{"compound": "SiO2(101) (α-cristobalite, 4.9 single silanols/nm²)", "system": "reaction O-SiHMe(OEt)* + H2O → O-SiHMe(OH)* + EtOH (co-reactant's ligand exchange; following O-H* + SiHMe(OEt)2 → O-SiHMe(OEt)* + EtOH; the grafted Si is bonded to one O of the surface), 1.63 nm² surface cell", "method": "RPBE//r2SCAN+rVV10", "remark": "r2SCAN+rVV10 missed its lab check on barriers; a higher saddle may lie on the way", "activation energy from the adsorbed state [eV]": 1.37, "transition-state energy relative to the separated reactants [eV]": 1.02, "reverse energy barrier from the product state before desorption [eV]": 1.43}